Calculated properties

According to r2SCAN meta-GGA, VPt12Ga3 [P4/mmm] has a states at the Fermi level of 0.66 per eV per atom. According to r2SCAN meta-GGA, La2Co2Cu [Immm] has a plasma frequency of 2.32 eV, a rms Fermi velocity of 2.91 ×10⁵ m/s, a resistivity times mean free path of 29.8 ×10⁻¹⁶ Ω m², a lowest plasma frequency of 2.23 eV, a highest plasma frequency of 2.42 eV and a resistivity times mean free path along best axis of 29.3 ×10⁻¹⁶ Ω m². According to HSE06 hybrid DFT, alpha-Na2PtO3 has a computed least direct gap of 3.32 eV, a computed band gap with spin-orbit coupling of 3.22 eV and a computed least direct gap with spin-orbit coupling of 3.34 eV. At the r2SCAN meta-GGA level, LaMgZnGe2 [I-4m2] shows a reflectance (450 nm) of 50 %, a reflectance (550 nm) of 55 %, a reflectance (633 nm) of 57 % and a reflectance (650 nm) of 57 %. According to r²SCAN shifted to the HSE06 gap, MgSnF4 [P-1] has a refractive index at 589 nm (at 40° from c) of 1.70, a refractive index at 589 nm (at 23° from a) of 1.74 and a refractive index at 589 nm (at 11° from b) of 1.83. At the r2SCAN meta-GGA level, Ca3Pd2Ag [Cmmm] shows a bulk modulus of 54 GPa. According to r2SCAN meta-GGA, InVF2 [R-3m] has a mean spins with what they induce (V) of 2.98 μB. According to r²SCAN+rVV10, (NH3OH)2SiF6·2H2O [C2/c] has a hole mass (along b) of 9.7 m_e and a hole mass (at 9° from c) of 18 m_e. At the r2SCAN meta-GGA level, BaZn3As3 [Pm-3n] shows a nearest neighbours (Zn–As) of 2.45 Å and a nearest neighbours (Ba–Zn) of 3.88 Å. According to r²SCAN shifted to the HSE06 gap, RaZr(AsO4)2 [C2/m] has an onset of direct absorption at 1 per μm of 6.31 eV, a computed onset above band gap of 0.47 eV, an onset of direct absorption at 10 per μm of 6.80 eV, a direct absorption at 589 nm of 0.00 per μm and an efficiency of an ideal solar cell 0.5 μm thick by direct absorption of 0.0 %. At the r²SCAN+rVV10 level, YSnSe [I4/mmm] shows an absorption of a small sphere in water (400 to 700 nm) of 17 μm²/μm³ and an absorption of a small sphere in water (700 to 1350 nm) of 6.6 μm²/μm³. According to r²SCAN+rVV10, C11H14O3S2 [P21] has a gap slope with pressure of -207 meV/GPa, a computed gap slope with log volume of 2.31 eV, a computed least direct gap slope with log volume of 2.28 eV and a hydrostatic bulk modulus of 11.2 GPa.